Calculated properties

Within RPBE//rev-vdW-DF2, the reaction MoOCl4* + H* → MoOCl3* + HCl* on Si-terminated tetragonal MoSi2(112) (remark: the surface itself rearranges; further bonds break past the saddle) is found to have an activation barrier from the separately adsorbed reactants of 2.04 eV.
Within DD-r2SCAN, La on Hf's site in monoclinic HfO2 in P21/c (net spin 3 μB at charge +2 and 2 μB at charge +1) (remark: the same atoms are lower as another defect; such values missed their lab check) is found to have a vertical emission energy if radiative (electron capture at charge +2) of 4.48 eV.